DFT results

[r²SCAN] MgHfRh2 [P4/mmm]: NN Hf–Rh separation = 2.74 Å, NN Mg–Rh separation = 2.76 Å
[r²SCAN+rVV10] C16H20Co3N14O12 [P-1]: NN O–H separation = 0.97 Å, NN C–H separation = 1.08 Å, shortest N–N distance = 1.15 Å, NN C–O separation = 1.25 Å, NN C–N separation = 1.34 Å, shortest C–C distance = 1.38 Å
[r²SCAN+rVV10] C10H10BrF6N2P [P2_1/c]: NN C–H separation = 1.08 Å, NN C–N separation = 1.34 Å, NN P–F separation = 1.62 Å, NN N–Br separation = 2.10 Å
[r²SCAN] Pa4PSe2S [P2/m]: NN Pa–S separation = 2.74 Å, NN Pa–P separation = 2.75 Å, NN Pa–Se separation = 2.92 Å
[r²SCAN+rVV10] C13H10ClNO2 [P1]: NN C–H separation = 1.08 Å, NN C–O separation = 1.22 Å, shortest C–C distance = 1.35 Å, NN C–N separation = 1.38 Å, NN C–Cl separation = 1.74 Å
[r²SCAN] TlAl3(BO3)4 [R32]: NN B–O separation = 1.37 Å, NN Al–O separation = 1.87 Å, NN Tl–O separation = 2.32 Å
[r²SCAN] Hf2ZrMo [P4/mmm]: NN Hf–Mo separation = 2.84 Å, NN Hf–Zr separation = 3.17 Å
[r²SCAN] La2FeCoGe4 [Amm2]: NN Co–Ge separation = 2.30 Å, NN Fe–Ge separation = 2.37 Å, NN La–Ge separation = 3.17 Å
[r²SCAN] Ba2Pd5Si4 (barium palladium silicide) [Cmce]: NN Pd–Si separation = 2.40 Å, NN Ba–Pd separation = 3.24 Å
[r²SCAN] IrZnGa2 [Cmcm]: NN Ir–Ga separation = 2.56 Å, NN Ir–Zn separation = 2.62 Å
[r²SCAN+rVV10] C15H10Cl3NO2 [P-1]: NN H–N separation = 1.02 Å, NN C–H separation = 1.08 Å, NN C–O separation = 1.22 Å, NN C–N separation = 1.36 Å, shortest C–C distance = 1.38 Å, NN C–Cl separation = 1.74 Å
[r²SCAN+rVV10] Cs2SrU2S7 (cesium strontium uranium sulfide) [I4/mmm]: NN U–S separation = 2.46 Å, NN Sr–S separation = 3.44 Å, NN Cs–S separation = 3.53 Å
[r²SCAN] La-Ni-Pt compound LaNiPt2 [R-3m]: NN Ni–Pt separation = 2.57 Å, NN La–Pt separation = 3.11 Å, NN La–Ni separation = 3.15 Å
[r²SCAN] Mg-Pd-Bi compound Mg6Pd2Bi [Immm]: NN Mg–Pd separation = 2.59 Å, NN Pd–Bi separation = 2.98 Å, NN Mg–Bi separation = 3.06 Å
[r²SCAN] Pd3ScO6 (palladium scandium oxide) [Cmmm]: NN Pd–O separation = 1.96 Å, NN Sc–O separation = 2.19 Å
[r²SCAN] Mo-Ag-Zn compound MoAgZn2 [P4/mmm]: shortest Ag–Ag distance = 2.70 Å, shortest Mo–Mo distance = 2.70 Å, shortest Zn–Zn distance = 2.70 Å
[r²SCAN] Pt-Cu-Au compound Pt4Cu7Au [P-3m1]: shortest Cu–Cu distance = 2.49 Å, NN Pt–Cu separation = 2.64 Å, shortest Au–Au distance = 2.72 Å
[r²SCAN] orthorhombic lutetium molybdate: NN Mo–O separation = 1.76 Å, NN Lu–O separation = 2.18 Å
[r²SCAN] LiCeZnAs2 (lithium cerium zinc arsenide) [P3m1]: NN Zn–As separation = 2.50 Å, NN Li–As separation = 2.57 Å, NN Ce–As separation = 3.00 Å
[r²SCAN] Ba8Y4Cu12O27 (barium yttrium copper oxide) [C2/m]: NN Cu–O separation = 1.80 Å, NN Y–O separation = 2.37 Å, NN Ba–O separation = 2.70 Å
[r²SCAN+U] Sr2NiO3F [I4mm]: NN Ni–O separation = 1.91 Å, NN Sr–F separation = 2.46 Å, NN Sr–O separation = 2.52 Å
[r²SCAN+U] TlNpSbO6 [Imma]: NN Sb–O separation = 1.97 Å, NN Np–O separation = 2.04 Å, NN Tl–O separation = 2.66 Å
[r²SCAN+rVV10] CoSe2 [P-3m1]: NN Co–Se separation = 2.35 Å
[r²SCAN+U] Fr2FeF6 (francium iron fluoride) [I4/mmm]: NN Fe–F separation = 1.77 Å, NN Fr–F separation = 3.24 Å